First-principles data

| compound | space group | system | method | min. optical phonon freq. at Γ (imag. as negative) [1/cm] |
|---|---|---|---|---|
| trigonal Pd2Ga3 | P-3m1 | - | r2SCAN | 97.29 |
| trigonal SrBiAsO6 | P312 | -2.4% biaxial strain in the (0001) plane | PBEsol | 101.8 |